Simulation summary

Crystal & System & Method & Lowest optical phonon at the zone centre (negative if imaginary) [cm⁻¹] \\
\hline
SnS2 & sheet, +0.75% biaxial strain in its plane & PBE+D3(BJ) & 192.6 \\